First-principles data

formula; space group; system; theory; remark; result
orthorhombic Mn₂N₁₆ThU₇; #38; temperature: 1200; PET-OMat, by classical dynamics; -; average linear CTE (300–1200 K, MD with a universal MLIP) 12.1 ×10⁻⁶ K⁻¹
La2MoO6; I41/acd; (114) surface; r2SCAN; -; γ_surf 0.70 J/m2
orthorhombic As₂BeRb₂Zn; #49; -; HSE06+D3; -; magnetic moment 0.00 μB/atom
cubic Co₁₆Ge₁₂Nb₁₅Si₄Ti; #217; -; revTPSS; -; heat of formation -0.56 eV per atom
tetragonal BaNd₄Os₅Si₁₅; #79; -; r2SCAN; -; bulk elastic modulus 118 GPa
monoclinic CaMgS₄Sn; #10; -; r2SCAN+rVV10; -; "density 3.31 g/cm3; ΔE vs. competing phases 10 meV atom⁻¹; E_coh 4.22 eV per atom"
monoclinic Bi₂Ge₃Se₆; #11; -; r2SCAN+D4; -; "density 6.35 g/cm3; ΔE vs. competing phases 49 meV atom⁻¹"
orthorhombic O₁₁P₂W₂; #62; -; r2SCAN+U; -; atomic volume 13.1 Å3/atom
rhombohedral N₃₀Pm₃₀SSn; #148; -; HSEsol; 4f moments left out; magnetic moment 0.00 μB/atom
Ni2Cd3Ge; Fd-3m; -; r2SCAN+rVV10; -; "shear elastic modulus 51 GPa; Young's modulus (Y) 134 GPa"
(1 0 3)-oriented orthorhombic N₂ScTi₂ surface; #71; -; r2SCAN; -; vacuum work function 3.05 eV
orthorhombic CuMg₈Ni₁₅O₂₄; #35; -; r2SCAN+U; -; heat of formation -1.82 eV per atom
cubic PdRu₈Sb₈Zn₇; #225; -; r2SCAN+rVV10; -; theoretical bandgap 0.00 eV
triclinic GdHf₃O₂₄PTi₇; #1; -; r2SCAN; -; "density 5.86 g/cm3; ΔE vs. competing phases 95 meV atom⁻¹; E_coh 6.88 eV per atom"
AgTaF8; Pbcn; -; r2SCAN+rVV10; -; bulk elastic modulus 24 GPa
orthorhombic AlGa₂InO₆; #60; -; r2SCAN; -; atomic volume 10.9 Å3/atom